* wurtzite aluminum nitride [P6₃mc], Zr-Ti pair (Zr_{Al}–Ti_{Al}), charge 0, spin 1, about Cs symmetry, nucleus: N with 2 Al at 1.83 Å, 1 Zr at 2.03 Å and 1 Ti at 2.10 Å, 2.1 Å from the atom with the most spin: r2SCAN on HSE06 geometries (remark: the ground state is unsure) ¹⁴N quadrupole coupling constant e²qQ/h -1.02 MHz, integrated spin magnetization in the atom's Voronoi volume 0.092 electrons
* wurtzite GaN [P63mc], interstitial Ir, charge +2, spin 1/2, about Cs symmetry, nucleus: N with 1 Ir at 1.74 Å and 2 Ga at 1.90 to 2.12 Å, 1.74 Å from the atom with the most spin: HSE06 (remark: this charge is never the stable one; the sign means little, as η is near 1) ¹⁴N quadrupole coupling constant e²qQ/h -2.73 MHz, quadrupolar asymmetry parameter η_Q 0.99